DFT-r2SCAN gives an In atom (bonded to 5 O; 2.27 Å from the defect) at an O vacancy holding one H (charge -1; as H on metal; the missing O was bonded to 1 In and 3 Zn; nearest metals Zn at 1.8 Å, Zn at 2.2 Å, In at 2.3 Å, Zn at 2.5 Å and Zn at 3.1 Å) in amorphous indium-zinc oxide (1:5 In:Zn) (remark: such values missed their lab check, which had only other elements; a learned potential made the glass; it may ionize in a larger cell; metals trap two of the electrons, and in HSE06 such forms are almost never as stable as charge +1) a C_Q(¹¹⁵In) of 125 MHz and an EFG asymmetry parameter η of 0.59.

DFT-r2SCAN predicts that an O atom (bonded to 2 Ga and 1 Zn; 3.12 Å from the defect) at an O vacancy holding one H (charge -1; as H on metal; the missing O was bonded to 1 Ga and 3 Zn; nearest metals Ga at 1.5 Å, Zn at 1.7 Å, Zn at 1.8 Å, Zn at 2.0 Å and Ga at 3.3 Å) in amorphous Ga-Zn oxide (Ga:Zn = 1:1) (remark: such values missed their lab check; a learned potential made the glass; metals trap two of the electrons, and in HSE06 such forms are almost never as stable as charge +1) has a C_Q(¹⁷O) of 6.11 MHz and an EFG asymmetry parameter η of 0.68.

rev-vdW-DF2//r²SCAN+rVV10 gives the reaction Mg* + F* + Ga(NMe2)3(g) → Mg(NMe2)* + GaF(NMe2)2(g) at a top Mg atom (originally bonded to 5 F) on (110) facet of MgF2 (A = 1.58 nm² per surface cell) (remark: not checked against measurements) an energy change on ligand uptake of 1.74 eV.

rev-vdW-DF2//r²SCAN+rVV10 predicts that the reaction [C5H4N]* + MoO2Cl2 → Cl* + [C5H4N]MoO2Cl* at a full inhibitor layer of pyridine (bound by pyridine → C5H4N* + ½ H2; 4.5 per nm²) on bare TiN(100) (1.78 nm² cell) (remark: not checked against measurements) has a reaction energy to the adsorbed products, relative to the separated reactants of 0.89 eV.

DFT-r2SCAN gives polar orthorhombic ZrO2 (space group 29) with cation-site Mn at 6.25% and compensating O vacancies on 3.12% of the O sublattice (no applied stress, random alloy modelled by one Zr30Mn2O62 SQS, single-domain, axis convention: 1 the longest axis, 3 parallel to P on the fluorite-referenced branch) (remark: not checked against measurements) a piezoelectric stress coefficient e33 of -1.11 C m⁻², a piezoelectric stress coefficient e31 of -1.56 C m⁻², a piezoelectric stress coefficient e32 of -1.72 C m⁻², a piezoelectric stress coefficient e15 of -0.23 C m⁻² and a piezoelectric stress coefficient e24 of 0.61 C m⁻².

HSE06 + transition-state theory with a kT/h prefactor gives an As dangling-bond centre with one As, one Ga and one In neighbour near the interface of Al2O3 and As-terminated In0.5Ga0.5As(001) (1.3 Å into the In0.5Ga0.5As from interface 1, the upper As-terminated (001) face of In0.5Ga0.5As against Al2O3, total charge 0, reaction: As• + H2O → As-OH + H) (remark: one path at one site in one model; the released atom ends up bonded, not free; an end point may not be fully relaxed; may include a change elsewhere in the stack; more than one step, with one saddle converged; not checked against measurements) a log10(k_reverse [s⁻¹]) at 125 °C, incl. ZPE of 5.0 and a log10(k_reverse [s⁻¹]) at 400 °C, incl. ZPE of 8.5.

RPBE//rev-vdW-DF2 gives the elementary step *PH → *H + *P on the Si-terminated (111) surface of CoSi2 a reaction barrier measured from the adsorbed reactant of 0.64 eV.

DFT-r2SCAN predicts that the asymmetrical tilt grain boundary Σ3 (22-1)/(001), rotation axis [1-10], in fcc Rh (remark: this method missed its lab check) has a grain-boundary energy γ_GB of 1.166 J m-2 and a V_exc per unit area of 0.22 Å.

transition-state theory on optB88-vdW//r²SCAN+rVV10 gives (2,4-dimethylpentadienyl)(ethylcyclopentadienyl)ruthenium adsorbed on a full inhibitor layer of acetic acid (bound by AcOH + OH* → C2H3O2* + H2O; 3.4 per nm²) on amorphous SiO2 with 4.1 OH per nm² (1.45 nm² cell, gas at 10 Pa) (remark: not checked against measurements; crowded by its periodic images; one patch of a glass that a learned potential made; the slab has a lower form; with estimated vibrations) a log10(equilibrium coverage) of the molecularly adsorbed species at 250 °C, as a fraction of sites and with reactions neglected of -5.7.

r²SCAN+rVV10 on rescaled rev-vdW-DF2 geometries predicts that a single ruthenium atom substituted into the tungsten lattice 2.2 Å beneath the (110) face (remark: the same calculation in rev-vdW-DF2 missed its lab check on pure metals) has a substitution energy of Ru for W relative to bulk Ru and bulk W of 0.87 eV and an energy of the impurity at this site relative to the same kind of site 4.4 Å deep (negative means more stable here) of 0.02 eV.

RPA@r²SCAN on r²SCAN+rVV10 geometries predicts that monoclinic (P21/c) ZrO2 (clamped to the polar phase's (001) plane at +2% biaxial strain, in its own lowest orientation) (remark: not checked against measurements) has an energy difference from the polar Pca2_1 film, E − E_film(Pca2_1) of -81.3 meV per formula unit.

r²SCAN-D4//ωB97X-D3(BJ) predicts that the gas-phase dissociative electron attachment e⁻ + Ru(PhEt)(dmbd) → Ru(dmbd)⁻ + PhEt (PhEt: ethylbenzene, dmbd: 2,3-dimethylbutadiene) (remark: not checked against measurements) has a thermodynamic energy threshold E_thr at 0 K of 2.72 eV.